{"formula": "a-In–Ga–Zn–O with cation ratio In:Ga:Zn = 1:1:2", "case": "Zn atom (bonded to 4 O; 2.51 Å from the defect) at interstitial H (charge +1; as a hydroxyl; nearest metals Zn at 2.5 Å, Zn at 2.5 Å, In at 2.7 Å, In at 2.7 Å and In at 2.7 Å)", "xc": "HSE06 on r²SCAN geometries", "remark": "such values missed their lab check; a learned potential made the glass; includes a lasting rearrangement of the glass", "quadrupole coupling C_Q of ⁶⁷Zn [MHz]": -32.4}
{"formula": "amorphous In-Ga-Zn oxide (In:Ga:Zn = 2:1:1)", "case": "Zn atom (bonded to 4 O; 3.51 Å from the defect) at an O vacancy holding one H (charge -1; as H on metal; the missing O was bonded to 1 In and 2 Ga; nearest metals Ga at 1.9 Å, Ga at 2.0 Å, In at 2.3 Å, In at 3.0 Å and Zn at 3.5 Å)", "xc": "HSE06 on r²SCAN geometries", "remark": "such values missed their lab check; a learned potential made the glass; it may ionize in a larger cell; metals trap two of the electrons, and in HSE06 such forms are almost never as stable as charge +1; the sign means little, as η is near 1", "quadrupole coupling C_Q of ⁶⁷Zn [MHz]": -23.3}